Simulation summary

At the r2SCAN level, tetragonal B2InP4Sc (space group #121) shows an E_form of -0.27 eV per atom.
In experiments on SnO2 (rutile, P42/mnm), the formation enthalpy is -138.8 kcal/mol, or -2.006 eV/atom. According to PBEsol, fluorite-type SnO2 (space group Fm-3m) has an E_form of -1.51 eV per atom.
At the PBEsol level, cubic S8SiV4 (space group #216) shows an E_form of -0.99 eV per atom.
At the PBEsol level, CsAgMgTe2 (space group I-4m2) shows an E_form of -0.79 eV per atom.
At the r2SCAN level, Zr8FeNiCo2 (space group P422) shows an E_form of -0.15 eV per atom.
According to PET-MAD-S 1.6 (machine-learned potential), tetragonal CuPt (space group #129) has an E_form of -0.09 eV per atom.
At the rev-vdW-DF2 level, Cd2Hg2SeTe3 (space group Pmm2) shows an E_form of -0.25 eV per atom.
At the r2SCAN level, orthorhombic Ag2Al2GaNiTi3 (space group #38) shows an E_form of -0.28 eV per atom.
At the r2SCAN-L level, Al2AuZn3 (space group R-3m) (remark: doubtful: it includes the strain energy of another functional's geometry) shows an E_form of 0.10 eV per atom.
At the SOGGA level, MgSc2Zr (space group P4/mmm) shows an E_form of -0.04 eV per atom.
When CuInSe2 (I-42d) is measured, the formation enthalpy is -200 kJ/mol, or -0.52 eV/atom. At the PBEsol level, trigonal copper indium diselenide (space group #156) shows an E_form of -0.35 eV per atom.
At the PET-MAD-S 1.6 (machine-learned potential) level, cubic sodium hexafluorotantalate (space group #225) shows an E_form of -3.48 eV per atom.
According to PBEsol, tetragonal CaPt2ScTa (space group #119) has an E_form of -0.70 eV per atom.
At the AM05 level, triclinic ordered Sr2.5Ca1.5RuN4 (space group #1) (remark: doubtful: it includes the strain energy of another functional's geometry) shows an E_form of -0.77 eV per atom.
At the HSE06 level, tetragonal CrNi8Re (space group #83) shows an E_form of 0.28 eV per atom.
At the PBEsol level, tetragonal Ac2CdO4 (space group #139) shows an E_form of -2.51 eV per atom.